DFT results

We ran DFT (LDA) on TiVS4 [P-3m1] (under -2.4% of biaxial strain in the (0001) plane) and found that its DOS near EF (about ±0.4 eV) is 0.470 states/eV per atom.
We ran DFT-PBE on the Al_Ge defect (site 2 of 4) in Ge4Si3C [R3m, #160] (on 1 of 16 sublattice sites) and found that its DOS near EF (about ±0.4 eV) is 0.116 states/eV per atom.
We ran rev-vdW-DF2 on the neutral V_N defect (site 1 of 3) in NbMo3CN3 [P3m1, #156] (32 atoms per supercell) and found that its DOS near EF (about ±0.4 eV) is 0.435 states/eV per atom.
When the B_C defect in ZrTaC2 (zirconium tantalum carbide) [R-3m, #166] (on 1 of 14 sublattice sites) is calculated with RPBE, the DOS near EF (about ±0.4 eV) is 0.275 states/eV per atom.
When the neutral V_Al defect (8-fold site) in intermetallic IrCu2Al3 [Cmmm, #65] (24 atoms per supercell) is calculated with DFT (LDA), the DOS near EF (about ±0.4 eV) is 0.245 states/eV per atom.
When the W_Ta defect in ScTaC2 (scandium tantalum carbide) [R-3m, #166] (on 1 of 7 sublattice sites) is calculated with DFT-PBE, the DOS near EF (about ±0.4 eV) is 0.170 states/eV per atom.
When the N_C defect in V2CSi [R-3m, #166] (dopant: N, 25%) is calculated with LDA (VWN), the DOS near EF (about ±0.4 eV) is 0.938 states/eV per atom.
When the Te_S defect (site 2 of 4) in NbW2SnS8 (niobium tungsten tin sulfide) [P-6m2, #187] (on 1 of 24 sublattice sites) is calculated with DFT (LDA), the DOS near EF (about ±0.4 eV) is 0.257 states/eV per atom.